Calculated properties

bixbyite In2O3 [Ia-3], N on O's site next to a vacancy of O, net spin 1 μB at charge +2 and 0 μB at charge +1, in a metastable form at charge +1 by r²SCAN (remark: one charge is never the lowest (negative U)) -> mass-weighted displacement ΔQ between charge states +2 and +1 3.03 amu^½ Å, maximum atomic displacement between charge states +2 and +1 0.31 Å
NaCl-type MgO supercell (16 f.u.) with 2 Al substituting for Mg and 2 N substituting for O, lowest arrangement found, stress-free, space group Fmmm, pseudocubic axes a ≤ b ≤ c by LDA (remark: the same calculation in PBEsol on the r2SCAN+rVV10 structure missed its lab check) -> electronic dielectric constant along a 3.36, b-axis optical permittivity 3.36, optical permittivity ε_∞ along c 3.33
O vacancy near the interface of amorphous HfO2 on monolayer WSe2, 6.3 Å into the amorphous HfO2 from interface 1, total charge 0, reaction: among the atoms of the O vacancy + H2, a step that breaks Hf-O, Hf-O, Hf-O and Hf-H and forms Hf-H and Hf-O by HSE06+D3(BJ) (remark: one path at one site in one model; a more direct path may be much lower; not checked against measurements) -> reverse barrier 0.29 eV
amorphous In-Ga-Zn oxide (In:Ga:Zn = 1:2:1), Zn atom (bonded to 5 O; to 4 O without the defect; 2.87 Å from the defect) at interstitial H (charge +1; as a hydroxyl; nearest metals Ga at 2.4 Å, Ga at 2.5 Å, Zn at 2.9 Å, In at 3.1 Å and Ga at 3.2 Å) by LAK on r²SCAN geometries (remark: such values missed their lab check; a learned potential made the glass) -> ⁶⁷Zn NMR quadrupolar coupling parameter C_Q 16.2 MHz
(101)-oriented alpha-cristobalite SiO2 with a silanol number of 4.9 OH/nm2 (all single silanols), reaction O-H* + ZnMe2 → O-ZnMe* + CH4 (first ligand exchange), 1.63 nm² cell by transition-state theory on HSE06-D3(BJ)//r²SCAN+rVV10 with a CCSD(T) cluster correction (remark: r2SCAN+rVV10 missed its lab check on barriers) -> decadic logarithm of the rate of passage over the barrier (s⁻¹ per empty site) starting from gas at 1 Torr and 100 °C 0.9, decadic logarithm of the rate of passage over the barrier (s⁻¹ per empty site) starting from gas at 1 Torr and 200 °C 0.9, decadic logarithm of the rate of passage over the barrier (s⁻¹ per empty site) starting from gas at 1 Torr and 300 °C 1.0, decadic logarithm of the rate of passage over the barrier (s⁻¹ per empty site) starting from gas at 1 Torr and 400 °C 1.0, log10 of the first-order rate constant in s⁻¹ for barrier crossing from the adsorbed state at 100 °C 4.7, log10 of the first-order rate constant in s⁻¹ for barrier crossing from the adsorbed state at 200 °C 6.3
[Au(C3H4N2)(OH)](aq) + C3H3N2⁻(aq) ⇌ [Au(C3H3N2)2]⁻(aq) + H2O, ligand, in any protonation state: imidazole by ωB97M-V/C-PCM//B3LYP-D4 with no outer waters (remark: the same calculation in ωB97M-V/SMD missed its lab check) -> log10 of the association constant at 25 °C 12.2
F- and NH-bearing amorphous Si3N4, restructured, with 5.2 N/nm² swapped for 3 F apiece, 1.16 nm² cell by HSE06//r²SCAN+rVV10 (remark: a rebuilt layer, which a real surface needn't reach; one patch of a glass that a learned potential made) -> change in the vacuum level from the unmodified surface, with potentials aligned deep in the slab 1.08 eV
the gas-phase ligand exchange SiH3N(CH3)2 + SiCl(CH3)3 → SiH2ClN(CH3)2 + SiH(CH3)3 by ωB97X-D3(BJ) -> entropy of reaction at 298 K and 1 bar -5.0 J/(mol K), ZPE contribution to the enthalpy of reaction 2.7 kJ/mol